CHCHCCCH* decomposition to CHCCCH* + CH* on an Si-terminated IrSi(011) slab with axes labelled so that b < a < c by rev-vdW-DF2 => C–C distance at the transition state (breaking bond) 2.26 Å, ν_imag of the transition state (magnitude, slab frozen) 370 1/cm, net Bader charge on the adsorbate in the activated complex -1.80 e, zero-point vibrational energy correction to the forward reaction barrier -0.09 eV
W monomer on Ru(0001) with a quarter of the first-layer atoms replaced by Sn by transition-state theory on RPBE with PBEsol's prefactor (remark: not checked against measurements; the added element's arrangement is assumed) => hop frequency per pathway in the easiest direction at 25 °C 7.3e-19 s⁻¹, hop frequency per pathway in the easiest direction at 100 °C 1e-12 s⁻¹, hop frequency per pathway in the easiest direction at 250 °C 1e-05 s⁻¹, hop frequency per pathway in the easiest direction at 400 °C 0.080 s⁻¹
m-hafnium(IV) oxide, Mn replacing Hf, charge -1, spin 2, about C1 symmetry, nucleus: Hf with 7 O at 2.04 to 2.27 Å, 3.3 Å from the atom with the most spin by PBEsol on HSE06 geometries => Voronoi spin population of the atom 0.007 electrons
HF adsorbed on α-cristobalite SiO2(101) with 2.4 OSiMe3 and 2.4 OH per nm², coverage 0.61 per nm², intact by rev-vdW-DF2//r2SCAN+rVV10 (remark: not checked against measurements; one of several forms of this termination) => adsorption energy (negative if bound) -0.63 eV
CHF3 on NH-covered TiN(111) (θ = 1 ML NH, next-layer N sites), molecular adsorbate, areal density 1.08 nm⁻² by r2SCAN+rVV10 (remark: an idealized termination) => nearest nonbonded approach of adsorbate H to surface Ti 3.26 Å, largest Δr(C–F) upon adsorption 0.007 Å, largest Δr(C–H) upon adsorption 0.001 Å
β-Ga2O3 (C2/m), N on O's site next to a vacancy of O, charge +1, on the Ga site with 4 O at 1.84 to 1.87 Å, the O site with 4 Ga at 1.87 to 2.08 Å and the O site with 4 Ga at 1.87 to 2.08 Å, atom: Ga with 4 O at 1.87 to 2.17 Å and 1 N at 1.94 Å, 1.9 Å from the defect by PBEsol ΔSCF on r2SCAN geometries (remark: such values missed their lab check, which had only other elements) => Ga 2p core-level shift relative to the same site in the perfect crystal 0.23 eV, Ga 2p core-level binding energy shift relative to the average over Ga sites in the perfect crystal 0.16 eV
V_O in amorphous In-Ga-Zn-O (In:Ga:Zn = 1:2:1 at. ratio), average over 4 sites with 2 Ga + 1 Zn around the O site, EF at the CBM, relative to ½O2 by HSE (remark: a learned potential made the glass; not checked against measurements) => formation energy in charge state 0 3.69 eV
gaseous Mo(iPrCp)2H, name: hydridobis(isopropylcyclopentadienyl)molybdenum by binary-encounter-Bethe (BEB) theory on Hartree-Fock orbitals with an ωB97M-V threshold (remark: not checked against measurements; Hartree-Fock's electronic state may differ from DFT's) => electron-impact ionisation rate coefficient for Maxwellian electrons at kT = 2 eV 2.2e-15 m³/s, electron-impact ionisation rate coefficient for Maxwellian electrons at kT = 3 eV 1.2e-14 m³/s, electron-impact ionisation rate coefficient for Maxwellian electrons at kT = 5 eV 6.6e-14 m³/s, electron-impact ionisation rate coefficient for Maxwellian electrons at kT = 10 eV 3.1e-13 m³/s
Si(OSiH3)3–CH3 + H3PO4 (aqueous Si–C cleavage, low-k organosilicate cluster model), reactants plus 3 explicit H2O, etchant conc. 1 M, direct non-adduct route by ωB97M-V/SMD//B3LYP-D4 (remark: this method missed its lab check) => Gibbs energy change ΔG for forming the prereaction complex from the separated reactants at 25 °C 31.5 kJ/mol, Gibbs energy of the transition state relative to the separated reactants (Si-O forms, Si-C breaks and 2 H transfers, 25 °C) 194.0 kJ/mol, ΔG(separated reactants → product complex) at 25 °C -68.1 kJ/mol
bare W(110), reaction Mo(PhEt)2 → C16H19Mo* + H* (by C-H scission; Mo(PhEt)2 = bis(ethylbenzene)molybdenum) at a full inhibitor layer of trimethoxy(propyl)silane (bound by Si(nPr)(OMe)3 → SiC5H13O2* + CH2O* + ½ H2; 2.0 per nm²), 1.48 nm² cell, gas at 10 Pa by transition-state theory on r2SCAN+rVV10 (remark: not checked against measurements; assumes that the H is carried off; the inhibitors move aside, over an unknown barrier; with estimated vibrations) => log10(r_net / s⁻¹) per site at 150 °C, competing reactions neglected -16.4, log10(r_net / s⁻¹) per site at 250 °C, competing reactions neglected -13.9, log10(r_net / s⁻¹) per site at 350 °C, competing reactions neglected -12.1
a shorted capacitor of polar (Pca21) Hf0.5Zr0.5O2 (001) between W(110) electrodes, 8 cation planes thick, ordered alloy, bcc W strained to fit the film, abrupt single-domain model, polarization counted from cubic fluorite, with 1/2 F added for each outermost cation at its top interface, polarized toward the top interface by RPBE on r2SCAN+rVV10 geometries (remark: not checked against measurements; includes any change in the interface's reconstruction) => energy change from the stoichiometric interface (relative to F2 at 0 K, uncorrected) -3.41 eV per F added
gas-phase dissociative electron attachment e⁻ + SnMe(NH2)2 → SnMe(NH2) + NH2⁻ by CCSD(T)//ωB97X-D3(BJ) (remark: not checked against measurements) => thermodynamic threshold (T = 0 K) 0.86 eV
ordered Hf0.5Zr0.5O2 (No. 7), N in an interstitial position, polar orthorhombic phase, Hf and Zr in alternate (001) planes, charge -2, spin 1/2, about C1 symmetry, nucleus: Zr with 1 N at 2.11 Å and 7 O at 2.14 to 2.61 Å, 2.11 Å from the atom with the most spin by HSE (remark: this charge is never the stable one) => ⁹¹Zr quadrupole coupling constant CQ 39.7 MHz, asymmetry parameter η 0.20, Voronoi spin population of the atom -0.005 electrons, integrated s spin density inside the atomic PAW sphere -0.002 electrons, Nd↑ − Nd↓ in the atom's PAW sphere -0.003 electrons, f-projected spin magnetization within the atom's PAW sphere 0.001 electrons
amorphous GaZnO_x (Ga/Zn = 1/1), Ga atom (bonded to 4 O and 1 H; to 4 O without the defect; 1.83 Å from the defect) at an O vacancy holding one H (charge -1; as H on metal; the missing O was bonded to 3 Ga; nearest metals Ga at 1.8 Å, Ga at 1.9 Å, Ga at 2.3 Å, Zn at 3.1 Å and Zn at 3.2 Å) by HSE06 on r2SCAN geometries (remark: such values missed their lab check; a learned potential made the glass; metals trap two of the electrons, and in HSE06 such forms are almost never as stable as charge +1; the sign means little, as η is near 1) => ⁷¹Ga NMR quadrupolar coupling parameter C_Q -19.4 MHz
(110) surface of silicon covered by hydrogen atoms, band of the Si-H stretch of SiH bonded to Ge and two Si (one mode per cell) at the reacting site after the step H* + H* → H2(g) (at two bonded surface atoms (Si-H and Ge-H)), A_cell = 1.3 nm² by rev-vdW-DF2 (remark: the product may have lower forms) => vibrational frequency in the harmonic approximation 2050 1/cm
amorphous InZnO_x (In/Zn = 1/1), mean spectrum of 32 random O atoms, defect-free, 1 eV broadening, energy axis calibrated against the measured ZnO peak by r2SCAN with half a core hole (remark: not checked against measurements; a learned potential made the glass) => X-ray absorption cross-section σ at O K-edge peak 1 of 2 0.91 Mb, maximum cross-section σ_max of O K-edge absorption peak 2 of 2 0.94 Mb
Gd on the Zr sublattice at the 180° domain boundary on (010) in polar orthorhombic ZrO2 (Pca2_1, No. 29), sign-flipped tetragonal distortion, zero polar-layer shift, Pbca-like at the wall, q = -1, defect at x = 0, y = 0, z = 0 of the nonpolar parent cell, areal density 1/(54 Å²) on the wall, wall migration with oxygen passing through the plane of cations by r2SCAN+rVV10 (remark: not checked against measurements) => total barrier to moving the same area of domain wall with no defect present 0.656 eV
gas-phase protolysis Ru(C2H5)Cp(CO)2 + N2H4 → Ru(NH2NH)Cp(CO)2 + C2H6 by ωB97X-D3(BJ) => Ru–C interatomic distance for the bond that reacts in the first reactant 2.13 Å, BO_Mayer(Ru–C) of the reacting bond in reactant 1 0.91, q(Ru) (Hirshfeld, reactant 1) 0.33 e, d(H–N) of the reacting bond in the second reactant 1.02 Å, MBO(H–N) for the reacting bond in the second reactant 0.99
pristine Mo(110), Cl atom (bonded to 3 Mo of the surface) of the adsorbed product of the step SiCl4 → SiCl3* + Cl*, coverage = 0.89/nm2 by r2SCAN ΔSCF on r2SCAN+rVV10 geometries (remark: not checked against measurements; the product may have lower forms) => Cl 2p3/2 core-level shift (CLS) from Cl bound to Si in gas-phase SiCl4 after conversion to the vacuum scale by adding the adsorbate-free surface's work function -2.69 eV, ΔBE_initial(Cl 2p3/2) vs. Cl bonded to Si in SiCl4(g), with Φ of the adsorbate-free surface added 0.55 eV, final-state effect on the Cl 2p3/2 core-electron binding energy shift from Cl bonded to Si in gaseous SiCl4, with energy scales aligned by adding the adsorbate-free surface's work function -3.24 eV
AlAs (aluminium arsenide) (No. 216), glide on (111) with slip vector 1/2[1-10], shuffle set, normal strain of −3% (negative = compressive), energies as enthalpies at that constant normal stress by PBEsol on r2SCAN geometries (remark: not checked against measurements) => unstable stacking fault energy γ_usf with in-plane relaxation also allowed 841 mJ/m²
O2 adsorbed on Rh(111) with a precoverage of 2.0 CH2CHCH2 nm⁻², lateral cell area: 1.01 nm² by rev-vdW-DF2 => d_min(O–Rh), adsorbate O to surface Rh 1.97 Å, length of the O–O bond in the adsorbed state 1.45 Å
AlCpCl adsorbed on Al/Ir-terminated IrAl(110) by rev-vdW-DF2 => adsorbate net charge from Bader charge analysis 0.28 e, adsorption-induced work function change at a coverage of one adsorbate per 1.02 nm² -0.34 eV, largest harmonic frequency of the adsorbed species 3073 1/cm
AlN (aluminium nitride), Ge replacing Al next to a native N interstitial, charge -2, atom: Ge with 4 N at 1.76 to 1.91 Å, part of the defect by r2SCAN ΔSCF (remark: such values missed their lab check) => Ge 2p core-level shift with respect to Ge_Al in the +1 charge state -2.04 eV, Ge 2p BE shift due to initial-state effects, relative to the Ge-on-Al defect at q = +1 -1.92 eV, final-state relaxation contribution to the Ge 2p BE shift (reference: Ge on the Al sublattice at charge +1) -0.12 eV
amorphous TiN with one Ti atom replaced by Pd, site-averaged by r²SCAN (remark: not checked against measurements; a learned potential made the glass; sites were chosen for an easy hop of the host's atom) => vacancy binding energy, Eb, with a neighbouring Ti vacancy (positive if attractive) -0.39 eV